Calculated properties

Within r2SCAN, the (010) facet of Ag1 Sc1 Sr1 Te3 in P21/m, No. 11 (8.5 Å slab) is found to have an ionization potential of 5.2 eV.

The (100) facet of Au1 Na2 O2 Rb1 in Pnnm, No. 58 (11.2 Å slab) was studied in HISS+SOC, where its ionization potential equals 4.4 eV.

A 2D sheet of Al1 Bi1 Se1 in P21/m, No. 11 (2L) was studied in LDA, where its ionization potential equals 4.6 eV.

The (11-20) facet of F6 Fr1 Rh1 in R-3, No. 148 (4.0 Å slab) was studied in HSE06, where its ionization potential equals 8.8 eV.

Within r2SCAN, the (11-20) facet of ordered K2Mg0.5Cd0.5Sn in P-6m2, No. 187 (13.0 Å slab) is found to have an ionization potential of 2.9 eV.

The (001) facet of Ag1 B1 O2 in C2/c, No. 15 (5.7 Å slab) was studied in r2SCAN+rVV10, where its ionization potential equals 6.6 eV.

Within PBEsol, the (100) facet of Cu1 Li5 O4 in P-1, No. 2 (9.9 Å slab) is found to have an ionization potential of 4.3 eV.

Within HSE06, the (11-20) surface of BaVF6 in R-3m (7.4 Å film) is found to have an ionization potential of 8.3 eV.

Within r2SCAN, the (100) facet of ordered GaP0.2As0.8 in Imm2, No. 44 (4.0 Å slab) is found to have an ionization potential of 5.5 eV.

The (001) facet of La2 O6 Sn1 Sr1 in P21/c, No. 14 (6.0 Å slab) was studied in PBEsol, where its ionization potential equals 5.4 eV.

Within PBEsol, a substitutional Se impurity at the Br site (next to 2 Ca and 1 Mn) in a sheet of Br6 Ca2 Mn1 (substituted fraction x = 1/18) (remark: doubtful) is found to have an ionization potential of 6.2 eV.

Within HSE06, the (001) facet of Ba1 Cd1 O2 in Pnma, No. 62 (17.9 Å slab) is found to have an ionization potential of 6.0 eV.